Task: estimate the r2SCAN+rVV10//rev-vdW-DF2 result for the surface reaction CH3CH2OH* → CH3CH2O* + H* over Ru(0001) in the presence of 2.5 adsorbed acac groups per nm² (1.59 nm² cell, acac: acetylacetonate) (remark: the same calculation in rev-vdW-DF2 missed its lab check on clean surfaces' barriers; an adsorbed state may be short-lived; the barrier may be too high, as the path starts above the reactants' lowest state).
Answer: reverse barrier referenced to the products adsorbed separately 1.21 eV

Task: estimate the rev-vdW-DF2 result for HCOOH* dissociation to COOH* + H* on CO/Mo(321) with 9.0 CO species/nm² (slab area 1.11 × 10⁻¹⁴ cm² per cell) (remark: this method missed its lab check on clean surfaces' barriers; the layer rearranges into a higher form than its reference, and a lower one may exist; the layer has a lower arrangement that the search missed; the search may have missed a lower arrangement of the layer).
Answer: reverse barrier referenced to the products adsorbed separately 0.92 eV

Q: What does optB88-vdW//rev-vdW-DF2 give for the reaction Si2H6* → 2 SiH3* on Ni/Si-terminated NiSi(111) precovered with 8.6 CO per nm² (1.16 nm² cell) (remark: the same calculation in rev-vdW-DF2 missed its lab check on clean surfaces' barriers; the surface itself rearranges; the layer rearranges into a higher form than its reference, and a lower one may exist; the saddle has no imaginary mode on a rigid slab; DFT didn't follow the whole path)?
A: The reverse barrier referenced to the products adsorbed separately is 2.68 eV.

Q: What does rev-vdW-DF2 give for SiH3Cl(ads) → SiH2Cl(ads) + H(ads) on NbSi2(10-12) (Si termination, F precoverage 16.3 nm⁻²) (slab area 1.53 × 10⁻¹⁴ cm² per cell) (remark: this method missed its lab check on clean surfaces' barriers; the surface itself rearranges; an adsorbed state may be short-lived; the layer rearranges into a higher form than its reference, and a lower one may exist; the layer has a lower arrangement that the search missed; the layer rearranges into a lower form than its reference; may include a further rebuilding of the surface; only an estimate, as no saddle converged)?
A: The reverse barrier referenced to the products adsorbed separately is 0.37 eV.

Task: estimate the RPBE//rev-vdW-DF2 result for the reaction SiH2Cl2* → SiH2Cl* + Cl* on Ni-terminated δ-Ni2Si(100) (axes b < a < c) precovered with 2.9 PF3 per nm² (slab area 1.05 × 10⁻¹⁴ cm² per cell) (remark: the layer rearranges into a higher form than its reference, and a lower one may exist; the barrier may be too low, as DFT didn't follow the whole path).
Answer: reverse barrier referenced to the products adsorbed separately 1.08 eV, transition-state energy referenced to the vapour-phase reactant 0.33 eV and ETS(covered) − ETS(clean), both relative to the gas phase 0.66 eV

Task: estimate the r2SCAN+rVV10//rev-vdW-DF2 result for CH3C(CH2)(CH3)N(ads) → CH3C(CH2)CH3(ads) + N(ads) on Mo3Si(110) (Si termination, Si precoverage 14.8 nm⁻²) (slab area 1.35 × 10⁻¹⁴ cm² per cell) (remark: the same calculation in rev-vdW-DF2 missed its lab check on clean surfaces' barriers; the surface itself rearranges; the layer rearranges into a higher form than its reference, and a lower one may exist; an adsorbed state may be short-lived; the layer rearranges into a lower form than its reference; the layer has a lower arrangement that the search missed; the barrier may be too low, as DFT didn't follow the whole path).
Answer: reverse barrier referenced to the products adsorbed separately 1.20 eV

Task: estimate the r2SCAN+rVV10//rev-vdW-DF2 result for N(CH3)2(ad) → CH3NCH2(ad) + H(ad) on Co/Si-terminated CoSi(100) precovered with 12.8 × 10¹⁴ Si atoms/cm² (slab area 1.17 × 10⁻¹⁴ cm² per cell) (remark: the same calculation in rev-vdW-DF2 missed its lab check on clean surfaces' barriers; the surface itself rearranges; the barrier may be too high, as the path starts above the reactants' lowest state; the slab's lower magnetic state isn't used).
Answer: reverse barrier referenced to the products adsorbed separately 1.48 eV

Task: estimate the rev-vdW-DF2 result for Si3H8* dissociation to SiH3SiHSiH3* + H* on the (111) face of Si-terminated CoSi2 carrying 3.6 CO per nm² (slab area 1.12 × 10⁻¹⁴ cm² per cell) (remark: this method missed its lab check on clean surfaces' barriers; an adsorbed state may be short-lived).
Answer: reverse barrier referenced to the products adsorbed separately 1.16 eV